Calculated properties

At the EAM (force field) level, FeWCoNi intermetallic (Cmme, No. 67) (remark: doubtful: it relaxed to a cell whose proportions differ from the given one's by over 8%) shows a volume of 12.6 Å³/atom. At the SevenNet-l3i5 (machine-learned potential) level, a Si-for-Al substitution (SiAl) in AlScInYO<sub>6</sub> (R3, No. 146) (1 in 4) shows a substitution energy of 1.88 eV. At the GGA-PBE level, the indium gallium aluminum phosphide In<sub>4</sub>GaAlP<sub>6</sub> (Pm, No. 6) shows a formation energy of -0.31 eV/atom. At the optB88-vdW level, a Hf-for-vanadium substitution (Hf<sub>V</sub>) in A15 trivanadium silicide (Pm-3n, No. 223) (1 in 24) (remark: doubtful: it includes the strain energy of another functional's geometry) shows a substitution energy of 0.88 eV. At the GGA-PBEsol level, the (100) facet of MnP-type platinum monogermanide (Pnma, No. 62) (11.5 Å film) shows a work function of 4.86 eV. According to GGA-PBEsol, a neutral Mg vacancy in LiMg2Pt (Fm-3m) (32-atom cell, from the pure elements) has a formation energy of 1.31 eV. At the GGA-PBE level, the (100) facet of orthorhombic SnPd (6.2 Å film) shows a mean distance to the nearest neighbour of 2.677 Å, a distance between the film's outermost nuclei of 5.357 Å and a shortest distance between two atoms of 2.667 Å. At the MACE-MPA-0 (machine-learned potential) level, a Sb-for-S substitution (Sb<sub>S</sub>) (next to 3 Mo) in molybdenum vanadium sulfide MoVS<sub>4</sub> (P-6m2, No. 187) (1 in 16) (remark: doubtful: it includes the strain energy of another functional's geometry) shows a substitution energy of 1.77 eV. At the SevenNet-l3i5 (machine-learned potential) level, the (100) facet of tetragonal strontium titanate (I4/mcm, No. 140) (5.4 Å film) shows a surface energy of 0.77 J/m2. At the GGA-PBE level, the (110) facet of AuCd-type IrMo (4.7 Å film) shows a density of states within about 0.2 eV of the Fermi level of 0.964 states/eV per atom. At the PET-MAD-S 1.6+D3(BJ) (machine-learned potential) level, a 2D sheet of BiSbTe<sub>3</sub> (P2/m, No. 10) (1 layer) shows a formation energy of -0.16 eV/atom. According to GGA-PBEsol, Zr<sub>2</sub>CN (P4/mmm, No. 123) has a lattice constant a of 3.261 Å, a lattice constant c of 4.609 Å, a density of 7.061 g/cm³, a mean distance to the nearest neighbour of 2.304 Å and a shortest distance between two atoms of 2.304 Å. According to PBE+U, a N-for-O substitution (N<sub>O</sub>) (site 6 of 10) in tantalum vanadium oxide Ta<sub>3</sub>VO<sub>10</sub> (Pm, No. 6) (5% N) has a net spin moment of the cell of 1 μB and a largest spin moment on one atom of 0.275 μB. According to PBE+D3(BJ), a vanadium-for-Zr substitution in zirconium tungsten sulfide ZrWS<sub>4</sub> (P-6m2, No. 187) (1 in 4) has a substitution energy of 1.19 eV. According to MACE-MPA-0 (machine-learned potential), ordered NiGe<sub>0.5</sub>Si<sub>0.5</sub> (P2<sub>1</sub>/m, No. 11) has a shear modulus (Hill average) of 65.97 GPa and a Young's modulus (Hill average) of 172.6 GPa. At the GGA-PBEsol level, the niobium nickel tin silicide Nb<sub>8</sub>Ni<sub>2</sub>SnSi (P422, No. 89) shows a computed band gap of 0.00 eV.